1. α-cristobalite SiO2(101) surface with 4.9 single silanol groups per nm², band of the bend of OH bonded to Hf and Si (one mode per cell) at the reacting site after the step O-HfCl3* + H2Se → O-HfCl2(SeH)* + HCl (earlier: HfCl4 binds at O-H and loses Cl as HCl), supercell cross-section 1.6 nm²: rev-vdW-DF2 (remark: such values missed their lab check in r2SCAN+rVV10; the product may have lower forms) harmonic vibrational frequency 1102 cm^-1